thermal ALD of iridium on the Ir(211) surface from sequential doses of (methylcyclopentadienyl)(1,3-cyclohexadiene)iridium(I) and O2, doses: 10 Pa for 2 s then 100 Pa for 10 s, with 5 s purges, chd: 1,3-cyclohexadiene by a mean-field microkinetic model on r²SCAN+rVV10//rev-vdW-DF2 (worse than guessing on published processes) (remark: this model missed its lab check; every site acts as a step edge in the model; the precursor already loosens a ligand as it lands; the model has no sink for the precursor's carbon, so any that stays limits growth; crowding rests on a rough rule; near this end, a gap in growth may be false, as a full layer can jam in the model) → lowest deposition temperature within the ALD window, scanned from 50 to 400 °C 400 °C